Simulation summary

| compound | symmetry | method | G-modulus [GPa] | elastic modulus [GPa] |
|---|---|---|---|---|
| Tl₂Se (thallium(I) selenide) | #194 | r2SCAN+rVV10 | 7 | 19 |
| CuP₂ (copper diphosphide) | #14 | r2SCAN+rVV10 | 60 | 151 |